First-principles data

Formula; Symmetry; System; Method; Remark; ΔEf [eV]
ordered InGa0.5Al0.5O3; P1, no. 1; V_In^0 (4-fold site), supercell size: 30 atoms, reference: pure elements; GGA-PBEsol; doubtful: two programs disagree under PBEsol; 7.57